An H atom (of a hydroxyl; nearest O at 0.997 and 1.69 Å; its O has In at 2.08 Å (which has 5 O), In at 2.10 Å (5 O)) at interstitial H (charge +1; as a hydroxyl; nearest metals Zn at 2.5 Å, In at 2.6 Å, In at 2.7 Å, In at 3.1 Å and Zn at 3.1 Å) in non-crystalline In-Zn oxide of metal composition In:Zn = 2:1 was studied in HSE06 on r²SCAN geometries (remark: such values missed their lab check, which had only other elements; a learned potential made the glass; includes a lasting rearrangement of the glass), where its ²H C_Q equals 0.200 MHz and its asymmetry parameter of the nuclear quadrupole interaction equals 0.11.